Calculated properties

ζ′-Au5Sn, Fe-on-Au substitution (Fe_Au) (next to 9 Au and 3 Sn), 1 in every 20 substituted by r²SCAN -> mean distance between the dopant and its 12 nearest neighbours 2.902 Å, relative change in mean atomic volume -0.855 %
AgCu3Zn4 in P4/mmm, Cd-on-Cu substitution (Cd_Cu) (site 3 of 3), 1 in every 12 substituted by r²SCAN -> mean distance between the dopant and its 12 nearest neighbours 2.719 Å, relative change in mean atomic volume 2.338 %
MgAgZn2 in I4/mmm, Ga substituting for Zn, 1 in 16 by r²SCAN -> mean distance between the dopant and its 12 nearest neighbours 2.852 Å, relative change in mean atomic volume 0.570 %
Ag3Cu in P-6m2, Zn substituting for Cu, 1 in 9 by r²SCAN -> mean distance between the dopant and its 12 nearest neighbours 2.798 Å, relative change in mean atomic volume 0.468 %
Ti3Sn in Pm-3m, Mn-on-Ti substitution (Mn_Ti), 1 in every 24 substituted by r²SCAN (remark: doubtful: the cells may be in different spin or electronic states, so their differences needn't come from the stated change) -> mean distance between the dopant and its 12 nearest neighbours 2.927 Å, relative change in mean atomic volume 1.123 %